Computed values

compound	theory	average electron effective mass [m₀]
olivine-type calcium thiosilicate	r2SCAN, without spin-orbit coupling, over all directions	1.06